Within LAK, AlBSbAs (space group Pm) (remark: doubtful: it includes the strain energy of another functional's geometry) is found to have an energy of mixing from B2SbAs and Al2SbAs in the R3m structure of 208.3 meV/atom. AlB3Sb2As2 (space group Pm) was studied in PBEsol, where its energy of mixing from B2SbAs and Al2SbAs in the R3m structure equals 190.2 meV/atom.